vdW-DF-cx gives the Bi_Te defect in magnesium telluride (space group No. 36) (+1.5% (10-10) epitaxial strain, dopant fraction 1/16) (remark: doubtful: it includes the strain energy of another functional's geometry) an energy of substitution of 2.63 eV.